{"formula": "iron disulfide (100) (Pa3̄)/strontium titanate (100) (Pm3̄m) interface", "xc": "r2SCAN+rVV10", "work of separation [J/m^2]": 0.900, "minimum interfacial distance [Å]": 2.60, "dipole-induced potential shift at the interface [eV]": -0.598}
{"formula": "nickel diantimonide (101) (Pnnm)/HfRu(100) (Pm3̄m) interface", "xc": "r2SCAN+rVV10", "work of separation [J/m^2]": 3.09, "minimum interfacial distance [Å]": 2.58, "interfacial contact potential [eV]": 0.647}
{"formula": "dinickel germanide (100) (Pnma)/Hf₃Si₂(100) (P4/mbm) interface", "xc": "r2SCAN+rVV10", "work of separation [J/m^2]": 4.56, "minimum interfacial distance [Å]": 2.29, "interfacial contact potential [eV]": 1.49}
{"formula": "iron platinum (100) (P4/mmm)/tungsten(110) (Im3̄m) interface", "xc": "r2SCAN+rVV10", "work of separation [J/m^2]": 4.83, "minimum interfacial distance [Å]": 2.59, "interfacial contact potential [eV]": -0.344}
{"formula": "neodymium oxyselenide (011̄1) (P3̄m1)/palladium disulfide (001) (Pbca) interface", "xc": "r2SCAN+rVV10", "work of separation [J/m^2]": 0.505, "minimum interfacial distance [Å]": 2.74, "dipole-induced potential shift at the interface [eV]": -0.000505}
{"formula": "barium oxide (100) (Fm3̄m)/K₂HgO₂(001) (I4/mmm) interface", "xc": "r2SCAN+rVV10", "work of separation [J/m^2]": 0.816, "minimum interfacial distance [Å]": 2.66, "dipole-induced potential shift at the interface [eV]": 1.44}
{"formula": "calcium oxide (001)/platinum(111) interface", "xc": "r2SCAN+rVV10", "remark": "this method failed a lab check: a work of adhesion's change between two substrates", "work of separation [J/m^2]": 1.19, "adhesion work (no more than twice the surface energy of the metal) [J/m^2]": 1.19, "wetting angle [degrees]": 116}
{"formula": "BaNbO₃(100) (Pm3̄m)/copper(100) (Fm3̄m) interface, fit 2", "xc": "r2SCAN+rVV10", "work of separation [J/m^2]": 1.55, "minimum interfacial distance [Å]": 2.16, "interfacial contact potential [eV]": -2.20}